Task: estimate the r²SCAN result for the (001) face of tetragonal IrZn2 (I4/mmm).
Answer: surface energy 0.94 J/m²

Q: What does r²SCAN give for the (011) face of monoclinic Cs4KSnWO3F9 (Pm)?
A: The surface energy is 0.22 J/m².